First-principles data

At the DFT-LDA level, tetragonal (P42/nmc) ZrO2 with Y on 6.25% of the cation sites, Sc on 6.25% of the cation sites and compensating vacancies on 3.12% of the O sites (stress-free, one quasi-random Zr28Y2Sc2O62 cell) (remark: not checked against measurements) shows a shortest edge of the pseudocubic cell of 5.047 Å, a middle edge of the pseudocubic cell of 5.054 Å and a longest edge of the pseudocubic cell of 5.074 Å.
According to r2SCAN meta-GGA, vacancy-compensated Ca-doped Hf0.5Zr0.5O2 in the antipolar Pbca structure, 3.12% Ca on cation sites, 1.56% V_O on O sites (epitaxially strained to the (001) plane of the polar phase at +3% biaxial strain, in its own lowest-energy orientation, single Zr16Hf15CaO63 SQS) (remark: not checked against measurements) has a shortest edge of the pseudocubic cell of 4.922 Å, a middle edge of the pseudocubic cell of 5.207 Å and a longest edge of the pseudocubic cell of 5.427 Å.
At the GGA-PBEsol level, HfO2:Si (P21/c monoclinic, Si on 12.5% of cation sites) with the dopants filling neighbouring cation layers in turn, the layers normal to the b axis of the polar phase (Hf28Si4O64 periodic cell, no epitaxial constraint, relaxed lattice) (remark: not checked against measurements; the monoclinic phase is strongly distorted) shows a shortest edge of the pseudocubic cell of 5.010 Å, a middle edge of the pseudocubic cell of 5.076 Å and a longest edge of the pseudocubic cell of 5.314 Å.
According to DFT-LDA, silicon-doped HfO2 in the polar Pca2_1 phase, Si on 6.25% of cation sites (epitaxially strained to the (111) plane of the polar phase at 0% biaxial strain, in its own lowest-energy orientation, single Hf30Si2O64 SQS) (remark: not checked against measurements) has a shortest edge of the pseudocubic cell of 4.937 Å, a middle edge of the pseudocubic cell of 4.961 Å and a longest edge of the pseudocubic cell of 5.220 Å.
At the r2SCAN+rVV10 level, HfO2, tetragonal, S.G. P42/nmc, 6.25% of cation sites occupied by Ti (epitaxially strained to the (001) plane of the polar phase at -1% biaxial strain, in its own lowest-energy orientation, single Hf30Ti2O64 SQS) (remark: not checked against measurements; the tetragonal cell is distorted, and is tetragonal only on average) shows a shortest edge of the pseudocubic cell of 4.949 Å, a middle edge of the pseudocubic cell of 5.112 Å and a longest edge of the pseudocubic cell of 5.170 Å.
At the r2SCAN+rVV10 level, the P42/nmc tetragonal modification of Hf0.25Zr0.75O2 (stress-free, Zr24Hf8O64 SQS supercell, one configuration) shows a shortest edge of the pseudocubic cell of 5.073 Å, a middle edge of the pseudocubic cell of 5.073 Å and a longest edge of the pseudocubic cell of 5.195 Å.
At the r2SCAN meta-GGA level, tetragonal (P42/nmc) HfO2 with Zr on 25% of the cation sites, with the dopants filling adjacent cation planes in turn, normal to the polar phase's a axis (stress-free, Hf24Zr8O64 cell) shows a shortest edge of the pseudocubic cell of 5.066 Å, a middle edge of the pseudocubic cell of 5.066 Å and a longest edge of the pseudocubic cell of 5.207 Å.
According to r2SCAN+rVV10, O-deficient, Dy-doped monoclinic HfO2 (P21/c), 12.5% of cation sites holding Dy and 3.12% of O sites empty for charge neutrality (stress-free, Hf28Dy4O62 SQS supercell, one configuration) (remark: not checked against measurements) has a shortest edge of the pseudocubic cell of 5.142 Å, a middle edge of the pseudocubic cell of 5.202 Å and a longest edge of the pseudocubic cell of 5.298 Å.
At the r2SCAN meta-GGA level, ZrO2:Sn (37.5 cat%) in the monoclinic P21/c phase (stress-free, Zr20Sn12O64 SQS supercell, one configuration) (remark: not checked against measurements; the monoclinic phase is strongly distorted) shows a shortest edge of the pseudocubic cell of 5.050 Å, a middle edge of the pseudocubic cell of 5.165 Å and a longest edge of the pseudocubic cell of 5.502 Å.
At the r2SCAN+rVV10 level, m-Hf0.5Zr0.5O2 (space group P21/c) with substitutional Al at 12.5% of cation sites and F at 6.25% of anion sites (stress-free, Hf14Zr14Al4O60F4 SQS supercell, one configuration) (remark: not checked against measurements) shows a shortest edge of the pseudocubic cell of 5.080 Å, a middle edge of the pseudocubic cell of 5.104 Å and a longest edge of the pseudocubic cell of 5.332 Å.
According to GGA-PBEsol, O-deficient, Mg-doped monoclinic ZrO2 (P21/c), 3.12% of cation sites holding Mg and 1.56% of O sites empty for charge neutrality (epitaxially strained to the (001) plane of the polar phase at -3% biaxial strain, in its own lowest-energy orientation, single Zr31MgO63 SQS) (remark: not checked against measurements) has a shortest edge of the pseudocubic cell of 4.897 Å, a middle edge of the pseudocubic cell of 5.090 Å and a longest edge of the pseudocubic cell of 5.424 Å.
According to r2SCAN meta-GGA, monoclinic (P21/c) Hf0.75Zr0.25O2 with Ga on 6.25% of the cation sites and compensating vacancies on 1.56% of the O sites (stress-free, one quasi-random Hf23Zr7Ga2O63 cell) (remark: not checked against measurements) has a shortest edge of the pseudocubic cell of 5.125 Å, a middle edge of the pseudocubic cell of 5.157 Å and a longest edge of the pseudocubic cell of 5.312 Å.
According to DFT-LDA, HfO2, tetragonal, S.G. P42/nmc, 6.25% of cation sites occupied by Ce (epitaxially strained to the (001) plane of the polar phase at 0% biaxial strain, in its own lowest-energy orientation, single Hf30Ce2O64 SQS) (remark: not checked against measurements) has a shortest edge of the pseudocubic cell of 5.006 Å, a middle edge of the pseudocubic cell of 5.021 Å and a longest edge of the pseudocubic cell of 5.200 Å.
According to r2SCAN+rVV10, vacancy-compensated N-doped Hf0.5Zr0.5O2 in the antipolar Pbca phase (anion sites 9.38% N, O sites 4.69% vacant) (stress-free, Hf16Zr16O55N6 SQS supercell, one configuration) (remark: not checked against measurements) has a shortest edge of the pseudocubic cell of 5.045 Å, a middle edge of the pseudocubic cell of 5.120 Å and a longest edge of the pseudocubic cell of 5.189 Å.
According to GGA-PBEsol, HfO2:La,Ge (antipolar Pbca, La = 12.5% of cations, Ge = 6.25% of cations, compensating V_O = 3.12% of O sites) (stress-free, Hf26La4Ge2O62 SQS supercell, one configuration) (remark: not checked against measurements) has a shortest edge of the pseudocubic cell of 5.067 Å, a middle edge of the pseudocubic cell of 5.123 Å and a longest edge of the pseudocubic cell of 5.256 Å.
At the r2SCAN meta-GGA level, Pbcn Hf0.5Zr0.5O2 (stress-free, Hf16Zr16O64 SQS supercell, one configuration) shows a shortest edge of the pseudocubic cell of 4.946 Å, a middle edge of the pseudocubic cell of 5.228 Å and a longest edge of the pseudocubic cell of 5.733 Å.
At the GGA-PBEsol level, HfO2:Ca (Pca2₁, 3.12% cation-site substitution, 1.56% of O sites vacant for charge balance) (epitaxially strained to the (111) plane of the polar phase at +1% biaxial strain, in its own lowest-energy orientation, single Hf31CaO63 SQS) (remark: not checked against measurements) shows a shortest edge of the pseudocubic cell of 5.044 Å, a middle edge of the pseudocubic cell of 5.076 Å and a longest edge of the pseudocubic cell of 5.255 Å.
According to r2SCAN meta-GGA, tetragonal (P42/nmc) ZrO2 with Ta on 6.25% of the cation sites and N on 3.12% of the anion sites (stress-free, one quasi-random Zr30Ta2O62N2 cell) (remark: not checked against measurements) has a shortest edge of the pseudocubic cell of 5.092 Å, a middle edge of the pseudocubic cell of 5.093 Å and a longest edge of the pseudocubic cell of 5.242 Å.
At the r2SCAN+rVV10 level, O-deficient, Sc-doped monoclinic HfO2 (P21/c), 18.8% of cation sites holding Sc and 4.69% of O sites empty for charge neutrality (stress-free, Hf26Sc6O61 SQS supercell, one configuration) (remark: not checked against measurements) shows a shortest edge of the pseudocubic cell of 5.120 Å, a middle edge of the pseudocubic cell of 5.151 Å and a longest edge of the pseudocubic cell of 5.260 Å.
At the r2SCAN+rVV10 level, tetragonal (P42/nmc) ZrO2 with N on 1.56% of the anion sites and F on 1.56% of the anion sites (Zr32O62NF periodic cell, no epitaxial constraint, relaxed lattice) (remark: not checked against measurements) shows a shortest edge of the pseudocubic cell of 5.087 Å, a middle edge of the pseudocubic cell of 5.087 Å and a longest edge of the pseudocubic cell of 5.203 Å.
At the GGA-PBEsol level, t-phase HfO2 (P42/nmc) with 18.8% Y (cation-site basis) and 4.69% compensating O vacancies (O-site basis) (stress-free, Hf26Y6O61 SQS supercell, one configuration) (remark: the tetragonal cell is distorted, and is tetragonal only on average; nearer to cubic than to tetragonal) shows a shortest edge of the pseudocubic cell of 5.101 Å, a middle edge of the pseudocubic cell of 5.111 Å and a longest edge of the pseudocubic cell of 5.133 Å.
At the DFT-LDA level, antipolar orthorhombic (Pbca) Hf0.5Zr0.5O2 with Ce on 6.25% of the cation sites (clamped to the polar phase's (001) plane at -2% biaxial strain, in its own lowest orientation, one quasi-random Hf15Zr15Ce2O64 cell) (remark: not checked against measurements) shows a shortest edge of the pseudocubic cell of 4.924 Å, a middle edge of the pseudocubic cell of 5.111 Å and a longest edge of the pseudocubic cell of 5.219 Å.
At the r2SCAN+rVV10 level, (Y, Nb)-codoped t-HfO2 (P42/nmc) with dopants on 12.5% and 12.5% of cation sites, respectively (stress-free, Hf24Y4Nb4O64 SQS supercell, one configuration) (remark: not checked against measurements) shows a shortest edge of the pseudocubic cell of 5.083 Å, a middle edge of the pseudocubic cell of 5.098 Å and a longest edge of the pseudocubic cell of 5.173 Å.
At the GGA-PBEsol level, O-deficient, Al-doped monoclinic Hf0.5Zr0.5O2 (P21/c), 12.5% of cation sites holding Al and 3.12% of O sites empty for charge neutrality (epitaxially strained to the (001) plane of the polar phase at 0% biaxial strain, in its own lowest-energy orientation, single Hf14Zr14Al4O62 SQS) (remark: not checked against measurements) shows a shortest edge of the pseudocubic cell of 4.995 Å, a middle edge of the pseudocubic cell of 5.218 Å and a longest edge of the pseudocubic cell of 5.232 Å.
According to DFT-LDA, antipolar orthorhombic HfO2 (space group Pbca) in which lanthanum substitutes for 6.25% of the cations and fluorine for 3.12% of the anions (stress-free, Hf30La2O62F2 SQS supercell, one configuration) (remark: not checked against measurements) has a shortest edge of the pseudocubic cell of 4.999 Å, a middle edge of the pseudocubic cell of 5.052 Å and a longest edge of the pseudocubic cell of 5.199 Å.
According to GGA-PBEsol, the nonpolar orthorhombic Pbcn polymorph of ZrO2 at an Sn cation fraction of 18.8% (stress-free, Zr26Sn6O64 SQS supercell, one configuration) (remark: not checked against measurements) has a shortest edge of the pseudocubic cell of 4.963 Å, a middle edge of the pseudocubic cell of 5.194 Å and a longest edge of the pseudocubic cell of 5.669 Å.
According to r2SCAN meta-GGA, N-doped tetragonal (P42/nmc) HfO2 with N on 9.38% of anion sites and charge-compensating O vacancies on 4.69% of O sites (Hf32O55N6 periodic cell, no epitaxial constraint, relaxed lattice) (remark: not checked against measurements; the tetragonal cell has distorted in this method) has a shortest edge of the pseudocubic cell of 5.073 Å, a middle edge of the pseudocubic cell of 5.076 Å and a longest edge of the pseudocubic cell of 5.142 Å.
At the r2SCAN+rVV10 level, lanthanum and aluminum co-doped monoclinic HfO2 (P21/c) on 3.12% and 3.12% of cation sites respectively, with 1.56% of O sites vacant for charge compensation (stress-free, Hf30LaAlO63 SQS supercell, one configuration) (remark: not checked against measurements) shows a shortest edge of the pseudocubic cell of 5.096 Å, a middle edge of the pseudocubic cell of 5.171 Å and a longest edge of the pseudocubic cell of 5.278 Å.
According to r2SCAN meta-GGA, vacancy-compensated Y-doped ZrO2 in the antipolar Pbca structure, 6.25% Y on cation sites, 1.56% V_O on O sites (epitaxially strained to the (001) plane of the polar phase at -2% biaxial strain, in its own lowest-energy orientation, single Zr30Y2O63 SQS) (remark: not checked against measurements) has a shortest edge of the pseudocubic cell of 4.986 Å, a middle edge of the pseudocubic cell of 5.190 Å and a longest edge of the pseudocubic cell of 5.293 Å.
At the DFT-LDA level, 12.5 cat.% Al + 6.25 cat.% Si co-doped tetragonal ZrO2 (P42/nmc) with compensating O vacancies on 3.12% of O sites (stress-free, Zr26Al4Si2O62 SQS supercell, one configuration) (remark: not checked against measurements) shows a shortest edge of the pseudocubic cell of 4.966 Å, a middle edge of the pseudocubic cell of 4.977 Å and a longest edge of the pseudocubic cell of 5.100 Å.
According to GGA-PBEsol, O-deficient, La-doped monoclinic Hf0.5Zr0.5O2 (P21/c), 6.25% of cation sites holding La and 1.56% of O sites empty for charge neutrality (epitaxially strained to the (111) plane of the polar phase at -3% biaxial strain, in its own lowest-energy orientation, single Hf15Zr15La2O63 SQS) (remark: not checked against measurements) has a shortest edge of the pseudocubic cell of 5.100 Å, a middle edge of the pseudocubic cell of 5.153 Å and a longest edge of the pseudocubic cell of 5.264 Å.
According to r2SCAN+rVV10, t-phase ZrO2 (P42/nmc) with 12.5% La (cation-site basis) and 3.12% compensating O vacancies (O-site basis) (epitaxially strained to the (111) plane of the polar phase at +2% biaxial strain, in its own lowest-energy orientation, single Zr28La4O62 SQS) (remark: not checked against measurements; the tetragonal cell is distorted, and is tetragonal only on average) has a shortest edge of the pseudocubic cell of 5.202 Å, a middle edge of the pseudocubic cell of 5.204 Å and a longest edge of the pseudocubic cell of 5.274 Å.